DFT results

1. dried amorphous SiO2, with strained, exposed Si and 1.4 free OH per nm², surface Si atom (bonded to 3 O, and to O of the adsorbate; 3.0 Å below the adsorbate-free surface's top heavy atom) beside reacted butanal (inserted into a surface Si-O bond), coverage 0.69 per nm²: r²SCAN+rVV10 (remark: one small patch, and a learned potential made the glass; the surface is metastable, as it has a lower form; other products may be lower) d_min(Si–O) 1.62 Å, longest Si-O bond distance 1.63 Å, d(Si–O_ads) 1.63 Å